r2SCAN+rVV10 run on amorphous SiO2 with 4.1 OH per nm², Ti atom (in a molecule with no bond to the surface; bonded to 4 Br) of intact adsorbed TiBr4, coverage 0.69 per nm² (remark: one small patch, and a learned potential made the glass; the surface is metastable, as it has a lower form) finished: shortest bond length Ti-Br = 2.30 Å, longest bond length Ti-Br = 2.36 Å, height above the adsorbate-free surface's top heavy atom = 0.2 Å